Interstitial vanadium (V, which isn't a vacancy) in zinc-blende SiGe (F-43m) (an ordered alloy, net spin 2 μB at charge +1 and 1 μB at charge 0, in a metastable form at charge +1) was studied in DD-r2SCAN (remark: the spin is unsure), where its E(+/0) - E_VBM equals 0.80 eV and its E_CBM - E(+/0) equals 0.30 eV. the first intermediate in the aqueous cleavage of the Si-Si bond of Si(SiH3)2F-SiH3 (a cluster model of silicon) by F⁻ (3 further explicit waters, etchant at 1 mol/L, associative path; at this point: adduct) was studied in ωB97M-V/SMD//B3LYP-D4, where its Wiberg index of the scissile Si–Si bond to the leaving group equals 0.96, its IAO partial charge of the central Si equals 0.61 e and its IAO charge on the leaving Si equals 0.36 e. Within r2SCAN+rVV10, a shorted capacitor of tetragonal (P4mm) BaTiO3 (001) between Ir-ended IrAl(001) electrodes (17 cation planes thick, ending in BaO, CsCl-type IrAl strained to fit the film, abrupt single-domain model) (remark: not checked against measurements) is found to have a second in-plane principal strain ε2 of the electrode lattice-matched to the film (tension positive) of -6.2 % and a higher principal misfit strain in the electrode fitted to the film (+ tensile, − compressive) of -6.2 %. Within r2SCAN on HSE06 geometries, Sb substituting for Zr in baddeleyite (zirconium dioxide) (charge 0, spin 1/2, about C1 symmetry, nucleus: Sb with 6 O at 2.01 to 2.30 Å, part of the defect and with the most spin) (remark: this charge is never the stable one) is found to have an e²qQ/h for ¹²¹Sb of 128 MHz and a spin density integrated over the atom's Voronoi cell of 0.322 electrons.